Calculated properties

Formula	Symmetry	observed	Theory	Calculated energy band gap [eV]
digallium trisulfide (Ga2S3)	Cmc21	Ga2S3 (Cc): band gap 2.8 eV	DD-RSH-CAM with spin-orbit coupling	3.9
barium monosilicide (BaSi)	Pnma	-	HSE06	0.0
Ac4Ni3Ir intermetallic	Pmm2	-	r2SCAN	0.0
Co23OsPt8 intermetallic	Amm2	-	r2SCAN	0.0
SiAsSe	Pnna	-	r²SCAN+rVV10	2.3
Y13HfGe7Se7	R3	-	HSE06	0.0
Ti7Sn3O20 (titanium tin oxide)	Cmmm	-	DD-r²SCANH with spin-orbit coupling	3.6
BaTaSbO6	P312	-	HSE06	4.5